Calculations on Zn2Pb2Bi3As [C2] with LDA (remark: without LO-TO splitting) yield a highest optical phonon frequency at Γ of 241 1/cm.
Calculations on Hf2Ir6C [Fm-3m] with MACE-MPA-0 (machine-learned potential) (remark: without LO-TO splitting) yield a highest optical phonon frequency at Γ of 449 1/cm.
Calculations on Pd3Rh [Pm-3m] with MACE-MPA-0 (machine-learned potential) (remark: without LO-TO splitting) yield a highest optical phonon frequency at Γ of 196 1/cm.
With PBEsol, we obtain for indium monoxide (InO) [Immm] (remark: without LO-TO splitting) a highest optical phonon frequency at Γ of 515 1/cm.
With r2SCAN, we obtain for Ga2BiSbO8 [Immm] (keeping the Al2BiSbO8 lattice) (remark: without LO-TO splitting) a highest optical phonon frequency at Γ of 815 1/cm.
Calculations on TaSi5C4Ge2 [P3m1] with r2SCAN (remark: without LO-TO splitting) yield a highest optical phonon frequency at Γ of 839 1/cm.
With PBEsol, we obtain for CsKS [P42/mmc] (remark: without LO-TO splitting) a highest optical phonon frequency at Γ of 179 1/cm.
Calculations on sodium manganese trichloride (NaMnCl3) [R-3] ((11-20)-plane biaxial strain: -3%) with r2SCAN (remark: without LO-TO splitting) yield a highest optical phonon frequency at Γ of 261 1/cm.
With HSE12s, we obtain for Mg2YAg3 [P4/mmm] (remark: without LO-TO splitting) a highest optical phonon frequency at Γ of 211 1/cm.
Calculations on barium aluminum niobate (Ba2AlNbO6) [Fm-3m] (keeping the Ba2AlBiO6 lattice) with PBEsol (remark: without LO-TO splitting) yield a highest optical phonon frequency at Γ of 695 1/cm.
With PBEsol, we obtain for Nb7Mo [I4/mmm] (remark: without LO-TO splitting) a highest optical phonon frequency at Γ of 233 1/cm.
Calculations on Sc2TiSnO7 [Cm] with rigid-ion Morse (force field) (remark: doubtful: it relaxed to a cell whose proportions differ from the given one's by over 8%; without LO-TO splitting) yield a highest optical phonon frequency at Γ of 932 1/cm.
With r2SCAN, we obtain for Zn4SSeTe2 [Cm] (remark: without LO-TO splitting) a highest optical phonon frequency at Γ of 296 1/cm.
Calculations on TiRu2AgAl2 [Cmmm] with r2SCAN (remark: without LO-TO splitting) yield a highest optical phonon frequency at Γ of 340 1/cm.
Calculations on AlBP2 [P3m1] (at 3 GPa) with PBEsol (remark: without LO-TO splitting) yield a highest optical phonon frequency at Γ of 710 1/cm.
Calculations on BaSrF2 [R-3m] ((0001)-plane biaxial strain: -1.5%) with HSE06 (remark: without LO-TO splitting) yield a highest optical phonon frequency at Γ of 274 1/cm.